{"compound": "Au5Sn", "space_group": "R32", "system": "Cu substituting for Au (next to 9 Au and 3 Sn), 20% Cu", "method": "PBE", "N(E) within ~0.4 eV of E_F [states/eV per atom]": 0.281}